Computed values

* W(110) (clean surface), surface W atom (bonded to 10 W, and to 2 C and Ru of the adsorbate; 0.1 Å above the adsorbate-free surface's top heavy atom) beside intact adsorbed Ru(EtCp)2, coverage 0.88 per nm²: PBEsol ΔSCF on r2SCAN+rVV10 geometries (remark: its lab check passed, but had no case like this; partly dissociated, with a bond stretched by over 18%) core-level W 4f7/2 binding-energy shift (relative to the substrate's own line) 0.15 eV
* the gas-phase reaction CH2CCHCHCHCCH → CHCCHCCHCCH + H2: transition-state theory on ωB97M(2)//PBE0-D3(BJ) with Lindemann falloff (remark: the same calculation in ωB97M-V missed its lab check on main-group rates) log10 of the rate constant in s⁻¹ (300 °C, in 100 Pa of N2) -20.2
* In-Ga-O in the amorphous phase (In:Ga at. ratio 1:2), O atom (bonded to 3 Ga; 2.61 Å from the defect) at interstitial H (charge +1; as a hydroxyl; nearest metals Ga at 2.5 Å, Ga at 2.7 Å, Ga at 2.7 Å, In at 2.7 Å and Ga at 3.3 Å): r2SCAN (remark: not checked against measurements; a learned potential made the glass; without the cell's charged background, about 0.2 eV higher per unit of positive charge; with the core hole its sign may differ) initial-state O 1s binding-energy shift (relative to its element's mean in the defect-free film) -0.36 eV, initial-state O 1s binding-energy shift (relative to the same atom without the defect) 0.10 eV
* 2H-MoS2 (space group P63/mmc), F on S's site next to O on S's site, 2H polytype, at the measured lattice, charge -1: r2SCAN (remark: such values missed their lab check, which had only other elements) initial-state Mo 3d binding-energy shift from the perfect crystal (mean over 2 atoms 1.7 Å from the defect's centre) -0.05 eV, initial-state Mo 3d binding-energy shift from the perfect crystal (one atom 2.1 Å from the defect's centre) -0.94 eV, initial-state S 2p binding-energy shift from the perfect crystal (mean over 2 atoms 3.3 Å from the defect's centre) -0.28 eV, initial-state S 2p binding-energy shift from the perfect crystal (mean over 2 atoms 3.4 Å from the defect's centre) -0.38 eV, initial-state S 2p binding-energy shift from the perfect crystal (mean over 2 atoms 3.5 Å from the defect's centre, the lower in value of 2 sorts there) -0.46 eV, initial-state S 2p binding-energy shift from the perfect crystal (mean over 2 atoms 3.5 Å from the defect's centre, the higher in value of 2 sorts there) -0.28 eV